SnHf$_4$Se$_9$Te [Cm] was studied in MACE-MPA-0 (machine-learned potential) (remark: doubtful: it includes the strain energy of another functional's geometry), where its formation energy per atom equals -1.1 eV/atom.
Ca$_9$In$_4$ intermetallic [I4/m] was studied in r2SCAN, where its formation energy per atom equals -0.4 eV/atom.
YSc2Ag3S6 [P31m] was studied in r2SCAN, where its formation energy per atom equals -1.5 eV/atom.
Within PET-OMAD-S (machine-learned potential), Ag$_4$Sr$_4$Te$_3$SBr$_4$ [I4mm] is found to have a formation energy per atom of -1.2 eV/atom.